r2SCAN+rVV10 run on SbBO3 (No. 14) finished: root-mean-square displacement of Sb along one axis at 0 K = 0.037 Å, root-mean-square displacement of B along one axis at 0 K = 0.056 Å, root-mean-square displacement of O along one axis at 0 K = 0.064 Å
r²SCAN run on Hf2TiPt4Sb4 (No. 121) (remark: signs depend on the cell's orientation) finished: frequency-doubling coefficient d14 = -146 pm/V
r2SCAN+U run on Mg30NiVO32 (No. 123), calculated at 600 K finished: κ_ph = 17 W/m·K, k_L (no isotope scattering) = 17 W/m·K, lattice thermal conductivity of a polycrystal with 100 nm grains = 9.6 W/m·K, phonon thermal diffusivity D_ph = 4.1 mm²/s, C_V/V = 4.10 MJ/(m³ K), heat-capacity-weighted mean anharmonic linewidth relative to frequency (%) = 2.0
r2SCAN+rVV10 run on Rb2CuTaS4 (Fddd), at 300 K finished: κ_ph = 0.94 W/m·K, k_L (no isotope scattering) = 0.94 W/m·K, lattice thermal conductivity of a polycrystal with 100 nm grains = 0.80 W/m·K, phonon thermal diffusivity D_ph = 0.67 mm²/s, C_V/V = 1.39 MJ/(m³ K), heat-capacity-weighted mean anharmonic linewidth relative to frequency (%) = 3.7
r²SCAN run on olivine manganese(III) phosphate, O 1s core electrons, reference: IrO2, in space group 136 finished: binding energy relative to the valence band maximum = 529.83 eV, core-level ΔE_b = -0.17 eV, initial-state CLS = -2.26 eV, BE shift due to core-hole screening = 2.09 eV
r²SCAN run on orthorhombic strontium stannate (No. 62) finished: phonon contribution to the Helmholtz free energy (T = 50 K) = 58 meV per atom, phonon contribution to the Helmholtz free energy (T = 100 K) = 56 meV per atom, phonon contribution to the Helmholtz free energy (T = 200 K) = 45 meV per atom, phonon contribution to the Helmholtz free energy (T = 298 K) = 26 meV per atom, phonon contribution to the Helmholtz free energy (T = 600 K) = -71 meV per atom, phonon contribution to the Helmholtz free energy (T = 1000 K) = -255 meV per atom
r2SCAN + SOC run on Mg3Si9B36C (No. 160) (remark: The undoped crystal's own electrons and holes change the coefficient by 10 μV/K or more up to 10¹⁸ per cm³ at 900 K, and the second set's often at heavier doping and lower temperature too. Those values hang on the gap, and on giving electrons and holes the same relaxation time. r2SCAN usually makes a gap too narrow. HSE06 gives these bands a gap of 1.64 eV) finished: thermoelectric power of the undoped crystal at 600 K with density-of-states scattering = -856 uV/K, thermoelectric power of the undoped crystal at 900 K with density-of-states scattering = -585 uV/K
r²SCAN run on delta′-Ti2N (I41/amd) finished: average linear thermal expansion coefficient at 300 K = 5.1 ×10⁻⁶ K⁻¹, mean CLTE, 300 K to 1000 K = 6.3 ×10⁻⁶ K⁻¹, direction-averaged linear thermal expansivity at 300 K from a full quasi-harmonic calculation = 5.2 ×10⁻⁶ K⁻¹, mean Gruneisen coefficient γ(300 K) = 1.11, (∂P/∂T)_V at 300 K = 2.8 MPa/K, zero-point lattice expansion ΔV/V = 0.58 % of volume